With HSE06 on r2SCAN+rVV10 geometries, we obtain for Al substituting for Hf paired with an O vacancy at the 180° domain wall on (010) in polar orthorhombic (Pca2₁) HfO2 (wall: locally Pbca with tetragonal pattern reversed and polar layers in register, charge: +1, defect positions: (0, 0, 0) and (-0.25, -0.25, 0.25) in nonpolar parent cell, site: O (CN 3), wall area per complex: 53 Å², wall motion: O crosses cation plane) (remark: not checked against measurements) a barrier for the same area of wall without the defect of 0.930 eV.

With LDA on r2SCAN+rVV10 geometries, we obtain for H in place of O at the 180° domain wall on (010) in polar orthorhombic (Pca21) Hf0.5Zr0.5O2 (with the tetragonal pattern reversed and the polar layers in register, which is locally Pbca, cations ordered in planes that alternate along c, charge +1, defect at (0.25, 0.75, 0.25) of the non-polar parent's cell, 3-fold O site, one defect per 53 Å² of wall, wall moving with oxygen crossing the cation plane) (remark: not checked against measurements) a barrier for the same area of wall without the defect of 0.766 eV.